Calculated properties

1. Ti<sub>2</sub>HfMoC<sub>4</sub> [C2/m], at the lattice parameters of Ti<sub>2</sub>VMoC<sub>4</sub>: optB88-vdW electronic density of states near the Fermi level (within about 0.2 eV) 0.312 states/eV per atom
2. ordered K<sub>0.5</sub>Rb<sub>0.5</sub>CdRhCl<sub>6</sub> [C2]: PET-OMat-S (machine-learned potential) bulk modulus 17 GPa
3. Hf<sub>2</sub>IrPtCu<sub>2</sub>Al<sub>2</sub> [P-4m2], at the lattice parameters of Ti<sub>2</sub>IrPtCu<sub>2</sub>Al<sub>2</sub>: optB88-vdW electronic density of states near the Fermi level (within about 0.2 eV) 0.482 states/eV per atom
4. Co<sub>5</sub>PdAl<sub>6</sub> [Cmmm], uniaxial strain ∥ [010]: +1%: DFT (PBEsol) mean atomic volume 11.8 Å3/atom
5. Au<sub>2</sub>CuIn [I4/mmm]: DFT (r2SCAN) ΔH<sub>f</sub> -0.10 eV atom⁻¹
6. MgMnRu<sub>4</sub>Ga<sub>2</sub> [Immm]: DFT (PBEsol) total magnetic moment per atom 0.25 μB per atom
7. TaPd<sub>7</sub> [I4/mmm]: mBEEF (remark: doubtful: it includes the strain energy of another functional's geometry) ΔH<sub>f</sub> -0.35 eV atom⁻¹
8. K<sub>2</sub>CuC<sub>2</sub>O<sub>6</sub> [Fdd2]: r2SCAN+D3(BJ) calculated energy gap 1.64 eV
9. CoPtCu<sub>5</sub> [Cm], -1% (001) biaxial strain: vdW-DF-cx electronic density of states near the Fermi level (within about 0.2 eV) 0.713 states/eV per atom, spin polarisation of the electronic states near the Fermi level -52.12 %, largest atomic spin magnetic moment 1.493 μ_B
10. CoNi<sub>4</sub>Cu<sub>3</sub> [Cmm2]: DFT-LDA total magnetic moment per atom 0.40 μB per atom
11. ZnSnO<sub>2</sub> [Imma]: vdW-DF3-opt2 calculated energy gap 1.42 eV
12. V9O17 [P-1], -0.75% biaxial strain in the (001) plane: r2SCAN-L total magnetic moment per atom 0.42 μB per atom
13. TiTcNiAl [F-43m], at the lattice parameters of TiTcPtAl: DFT (PBEsol) elastic modulus C<sub>44</sub> 79.18 GPa, largest atomic spin magnetic moment 0.000 μ_B, ν<sub>VRH</sub> 0.264, isotropic aggregate V<sub>P</sub> 6.105 km s⁻¹, isotropic aggregate V<sub>S</sub> 3.456 km s⁻¹, elastic Debye temperature θ<sub>D</sub> 472.8 K
14. LiCaBN2 [I-4m2]: DFT (PBEsol) ΔH<sub>f</sub> -1.00 eV atom⁻¹
15. FeCo6Ge [P-6m2]: HISS (remark: doubtful: the run may have ended in a false, metastable or unconverged electronic or spin state) electronic density of states near the Fermi level (within about 0.2 eV) 0.125 states/eV per atom, spin polarisation of the electronic states near the Fermi level 34.26 %, largest atomic spin magnetic moment 3.271 μ_B
16. Hf<sub>2</sub>Pt<sub>3</sub>Ru<sub>3</sub> [Pmmm]: DFT (PBEsol) mean atomic volume 15.2 Å3/atom